Crystal & System & Method & Remark & NQCC C_Q for Ga-71 [MHz] \\
\hline
amorphous oxide of In and Ga in the atomic ratio 1:5 & Ga atom (bonded to 4 O; 3.64 Å from the defect) at an O vacancy holding one H (charge +1; as H on metal; the missing O was bonded to 1 In and 2 Ga; nearest metals Ga at 1.6 Å, Ga at 2.0 Å, In at 2.5 Å, Ga at 3.3 Å and Ga at 3.6 Å) & HSE06 on r2SCAN geometries & such values missed their lab check; a learned potential made the glass; the sign means little, as η is near 1 & -11.6 \\